Calculated properties

Crystal & Symmetry & Functional & Effective mass of electrons [m₀] \\
\hline
orthorhombic Cs2PtAs2 & Cmcm & TASK & 0.97 \\